Cu3N (cuprous nitride) [No. 221], -1.2% axial strain in the [001] direction
functional: GGA-PBEsol
strain-induced change in total energy: 2.000 meV/atom